Q: What does r2SCAN+rVV10 give for an antiparallel bilayer of MoSi2N4 with its upper layer shifted 5/12 of the cell's long diagonal from AbBcBbA AcCbCcA stacking (sites lettered from the bottom, anions in capitals, AbBcBbA BaAcAaB is at 1/3) (remark: not checked against measurements)?
A: The energy relative to AbBcBbA BaAcAaB stacking is 13.95 meV per unit cell and the vertical separation between the closest atomic planes of neighboring layers is 2.976 Å.

Task: estimate the r2SCAN+rVV10 result for an antiparallel bilayer of WSi2N4 midway between AbBcBbA BaAcAaB and AbBcBbA CbBaBbC stacking (sites lettered from the bottom, anions in capitals) (remark: not checked against measurements).
Answer: energy relative to AbBcBbA BaAcAaB stacking 33.81 meV per unit cell and vertical separation between the closest atomic planes of neighboring layers 3.084 Å